{"formula": "Cu2SnTe3", "sg": "Cc", "case": "-1% uniaxial strain along [001]", "xc": "DFT-r2SCAN", "d_max from Te to its first coordination shell [Å]": 2.864, "⟨ε⊥⟩ [%]": 0.300}
{"formula": "C8H6N2O2Te4", "sg": "P-1", "xc": "r2SCAN+D3(BJ)", "d_max from Te to its first coordination shell [Å]": 2.087}